DFT results

crystal & space group & case & theory & remark & result \\
\hline
elementary step cyclo[CCH2CH2CHCHCH2CHCH]* + O* -> cyclo[CCCH2CH2CHCHCH2CH]* + OH* on the Rh(211) surface & - & - & harmonic transition-state theory on rev-vdW-DF2 & this method missed its lab check on barriers & log10 of the forward rate constant in s⁻¹ (200 °C, per site at unit coverages) 1.7; log10 of the forward rate constant in s⁻¹ (300 °C, per site at unit coverages) 3.7; log10 of the forward rate constant in s⁻¹ (400 °C, per site at unit coverages) 5.1; log10 of the backward rate constant in s⁻¹ (300 °C, per site at unit coverages) 0.8 \\
LaIrGe & I41md & r2SCAN structure & r²SCAN with spin–orbit coupling & - & ballistic conductance per area (across the (001) plane) 0.186 ×10¹⁵ S/m²; ballistic conductance per area (across the (100) plane) 0.219 ×10¹⁵ S/m²; ballistic conductance per area (across the (110) plane) 0.216 ×10¹⁵ S/m²; ballistic conductance per area (across the (101) plane) 0.223 ×10¹⁵ S/m²; ballistic conductance per area (across the (111) plane) 0.218 ×10¹⁵ S/m² \\
substrate-free HfO2 film 8 cation layers thick, cut parallel to the (001) plane of the tetragonal P42/nmc crystal & - & indexed on a 3.6 × 3.6 × 5.2 Å cell, with 2 H2O taken up on each face per 25 Å² cell & r²SCAN+rVV10 & not checked against measurements; it may have no barrier to the lower form; only metastable & spacing between cation layers 1 and 2 (counted from the surface, mean of both faces) 2.548 Å; spacing between cation layers 2 and 3 (counted from the surface, mean of both faces) 2.553 Å; spacing between cation layers 3 and 4 (counted from the surface, mean of both faces) 2.564 Å; spacing between cation layers 4 and 5 (counted from the surface, mean of both faces) 2.567 Å \\
single gas-phase pair of neutral Y and Xe atoms & - & lowest electronic state found, relative to the separate atoms & scalar-relativistic r²SCAN & not checked against measurements & interaction energy (3.75 Å apart) 0.021 eV \\